{"compound": "VCoSi", "space_group": "F-43m", "system": "(110) surface, 7.6 Å film", "method": "LDA", "work function [eV]": 4.7}
{"compound": "ordered GaP0.5As0.5", "space_group": "Pmn2_1, No. 31", "method": "LDA", "volume [Å³ per atom]": 21}
{"compound": "ordered In0.5Ga0.5As", "space_group": "P3m1, No. 156", "system": "neutral As self-interstitial, 36-atom supercell", "method": "r2SCAN", "largest shift of a host atom [Å]": 1.328}
{"compound": "Ba2TiPbO6", "space_group": "Fm-3m, No. 225", "method": "LAK", "calculated widest gap near the Fermi level [eV]": 1.920, "calculated gap between filled and empty levels [eV]": 1.920}